Computed values

r2SCAN+rVV10 with HSE06 band edges gives a rutile-type cobalt(II) fluoride (100)/orthorhombic calcium stannate (001) heterostructure a valence-band offset (CoF₂ minus CaSnO₃) of 1.18 eV and a conduction-band offset (CoF₂ minus CaSnO₃) of 1.94 eV.

r2SCAN+rVV10 with HSE06 band edges gives a cubic barium selenide (100)/silicon carbide (100) [F4̄3m] heterostructure a valence-band offset (BaSe minus SiC) of -1.02 eV and a conduction-band offset (BaSe minus SiC) of -0.581 eV.

r2SCAN+rVV10 with HSE06 band edges gives Fm-3m ScN(100) on P42/nmc ZrO2(001) a valence-band offset (ScN minus ZrO₂) of 3.01 eV and a conduction-band offset (ScN minus ZrO₂) of -1.75 eV.

r2SCAN+rVV10 with HSE06 band edges gives P-42m AgIn5Se8(001) on P-4m2 InGaAs2(001) [zincblende (100)] a valence-band offset (AgIn₅Se₈ minus InGaAs₂) of -1.56 eV and a conduction-band offset (AgIn₅Se₈ minus InGaAs₂) of -0.939 eV.